Q: What does EAM (force field) give for TiMo$_{5}$ [P4/mmm] (-2% axial strain in the [100] direction)?
A: The E(ε) − E(0) is 6.152 meV atom⁻¹ and the σ$_{uniaxial}$ (tensile > 0) is -6.179 GPa.

Task: estimate the PET-OMat-S (machine-learned potential) result for WPt$_{3}$ [I4/mmm] (remark: without LO-TO splitting).
Answer: highest-frequency Γ mode without LO–TO splitting 169 cm^-1

Q: What does SevenNet-0 (machine-learned potential) give for AgCrSeTe [R3m] (biaxially strained by +3% in the (0001) plane)?
A: The atomic volume is 24.4 Å³/atom.

Task: estimate the DFT-PBEsol result for Mg2HgSeTe2 [I-4m2].
Answer: atomic volume 31.2 Å³/atom